Calculated properties

Compound; Space group; Theory; Remark; Result
Ru5Ni3; Im-3m; SevenNet-l3i5 (machine-learned potential); -; "elastic constant C11 250.2 GPa; elastic constant C12 271.2 GPa; elastic constant C44 145.3 GPa"
Ti3Mn; Pm-3m; SevenNet-0 (machine-learned potential); doubtful: the cell is unstable against strain in DFT; "elastic constant C11 84.30 GPa; elastic constant C12 87.85 GPa; elastic constant C44 30.87 GPa"
Ag2Se; Pn-3m; PET-MAD-S 1.6 (machine-learned potential); -; "elastic constant C11 38.33 GPa; elastic constant C12 40.90 GPa; elastic constant C44 -3.05 GPa"
SbAlP2; R3m; PET-OMAD-S (machine-learned potential); -; "elastic constant C11 87.04 GPa; elastic constant C12 30.67 GPa; elastic constant C13 17.20 GPa; elastic constant C33 46.36 GPa; elastic constant C44 -16.04 GPa"
CsLiI2; P-3m1; MACE-MPA-0 (machine-learned potential); -; "elastic constant C11 19.88 GPa; elastic constant C12 8.42 GPa; elastic constant C13 7.40 GPa; elastic constant C33 32.34 GPa; elastic constant C44 5.88 GPa"
Mg2BiSbN4; I-4m2; PET-OMat-S (machine-learned potential); -; "elastic constant C11 244.5 GPa; elastic constant C12 127.1 GPa; elastic constant C13 89.84 GPa; elastic constant C33 200.9 GPa; elastic constant C44 -20.47 GPa"
KAgF2; P-3m1; PET-MAD-S 1.6 (machine-learned potential); -; "elastic constant C11 55.91 GPa; elastic constant C12 41.89 GPa; elastic constant C13 41.95 GPa; elastic constant C33 106.0 GPa; elastic constant C44 -5.86 GPa"
Ti4Al3Ru; Im-3m; PET-OMat-S (machine-learned potential); doubtful: the cell is unstable against strain in DFT; "elastic constant C11 112.1 GPa; elastic constant C12 133.2 GPa; elastic constant C44 83.63 GPa"